DFT results

a shorted capacitor of polar (Pca21) HfO2 (111) between Ru(0001) electrodes, 6 cation planes thick, hcp Ru strained to fit the film, abrupt single-domain model, polarization counted from cubic fluorite, with 1/2 O added and 1/2 H added for each outermost cation at its top interface, at the bottom electrode; PBEsol with a finer k-mesh on r²SCAN+rVV10 geometries (remark: the same calculation in r2SCAN+rVV10 missed its lab check; includes any change in the interface's bonding); change in the electron barrier on polarization switching (pointing away from the electrode minus toward it) -0.16 eV
Pd(111) + 1.0 Cl nm⁻² (terrace), etch step *PdCl + *Cl → PdCl2(g) (the Pd is an adatom, and takes Cl from the terrace), simulation cell with a 1.05 nm² cross-section parallel to the surface; r²SCAN+rVV10 (remark: r2SCAN+rVV10's magnetism here may be an artefact; the open-shell product is less sure); zero-point correction to the reaction energy (to the separated products) -0.03 eV
Rh at the Σ17 (530)[001] symmetric tilt boundary in bcc Mo, 0.87 nm² per solute atom; RPBE (remark: only its sign in r2SCAN was checked against measurements); Rice-Wang change in the work of separation per solute atom (negative if embrittling) (solute at its most stable site on either fracture surface) -0.23 eV
gas-phase proton-transfer reaction Rh(CH2CHCH2)(CO)2 + CH3SH → Rh(CH3S)(CO)2 + CH3CHCH2; transition-state theory with Eckart tunneling on ωB97M-V//ωB97X-D3(BJ) (remark: this method missed its lab check on rates); log10 of the reaction probability per collision (100 °C, high-pressure limit) -11.9; log10 of the reaction probability per collision (200 °C, high-pressure limit) -10.6; log10 of the reaction probability per collision (300 °C, high-pressure limit) -9.7; log10 of the reaction probability per collision (400 °C, high-pressure limit) -9.0
CoTi (Pm-3m), C trapped at a vacancy of Ti, C next to 2 Co and 4 Ti, one Co atom moved from its own site to a site of Ti; DFT (r2SCAN) (remark: run without spin, though r2SCAN and PBEsol would make the crystal ferromagnetic; rough, from a coarse k-mesh); relaxation volume 1.5 Å³
Si, complex formed by substitutional zinc and the fluorine interstitial, total magnetic moment 2 μB for q = +1 and 1 μB for q = 0; hybrid DFT (HSE06) (remark: the spin is unsure; from an extrapolated curve; such barriers missed their lab check, and real ones can be far lower); classical capture barrier from the configuration-coordinate curves (electron capture at charge +1) 2.36 eV; Marcus capture barrier (electron capture at charge +1) 1.25 eV; Marcus capture barrier (hole capture at charge 0) 0.02 eV
hydroxylated (111)-oriented slab of bixbyite In2O3 with 3.4 bridged OH groups per nm², surface In atom (bonded to 5 O; 1.5 Å below the adsorbate-free surface's top heavy atom) beside the adsorbed product of the step O-InMe2* + H2O → O-InMe(OH)* + CH4 (earlier: InMe3 binds at O-H and loses Me as CH4), adsorbed at an areal density of 0.56/nm²; PBEsol ΔSCF on r²SCAN+rVV10 geometries (remark: its lab check passed, but had no case like this; the product may have lower forms); core-level In 3d5/2 binding-energy shift (relative to the substrate's own line) 0.49 eV
ZnInGaO4 (R3m), Rh on In's site, ordered model, neutral, 1e20 defects/cm³; r²SCAN + T-matrix and Boltzmann transport (remark: this method missed its lab check; the real, disordered material conducts heat much less well); mean phonon-defect scattering rate from the mass change alone (0.5 THz) 0.00017 ns⁻¹; mean phonon-defect scattering rate from the mass change alone (1 THz) 0.0028 ns⁻¹; mean phonon-defect scattering rate from the mass change alone (1.5 THz) 0.015 ns⁻¹; mean phonon-defect scattering rate from the mass change alone (2 THz) 0.044 ns⁻¹; mean phonon-defect scattering rate from the mass change alone (3 THz) 5.9 ns⁻¹; mean phonon-defect scattering rate from the mass change alone (4 THz) 1.2 ns⁻¹